Calculated properties

compound & system & functional & remark & average reaction energy from zero to this coverage [eV] & mean ΔE$_{rxn}$ from 1.5 nm⁻² up to this coverage [eV] \\
\hline
α-quartz SiO2(10-10) with 7.6 vicinal silanols per nm², after adsorbing 3.1 HCl per nm² & reaction HCl(g) → HCl(surface, split or whole), 1.31 nm² surface cell & rev-vdW-DF2//r²SCAN+rVV10 & not checked against measurements & -0.40 & -0.42 \\